DFT results

compound	space group	system	theory	remark	total spin moment m$_s$ of the cell [μB]	maximum site-projected spin moment [μB]
GdTaO4	P2/c	Ti substituting for Ta, 1 in 4	PBEsol	-	27	6.848
monoclinic YZnGeN$_3$	Cc	Ga incorporated on the Ge sublattice, 1/6 substitution	PBEsol	-	0.935	0.213
rhombohedral Ba$_2$BiNbO$_6$	R3	neutral Nb-on-Ba antisite defect (site 1 of 2), supercell of 30 atoms	PBEsol	doubtful	0.375	0.090
MgSiO3 post-perovskite	Cmcm	Cr substituting for Si, 1 in 12	r²SCAN+rVV10	-	2	1.818
tetragonal MnBi$_2$S$_4$	I4$_1$/amd	Ge incorporated on the Bi sublattice, 1/8 substitution	rMS-RPBEl	doubtful	0.040	4.181
rhombohedral Na$_2$TlSbI$_6$	R3	Mg incorporated on the Na sublattice (site 1 of 2), 1/8 substitution	PBEsol	-	0.999	0.112
ramsdellite TiO2	Pnma	Lu substituting for Ti, 1 in 8	LDA	-	0.997	0.535
orthorhombic Cs$_4$AgI$_3$	Cmmm	Se incorporated on the I sublattice (site 2 of 2), 1/12 substitution	WC	-	1	0.423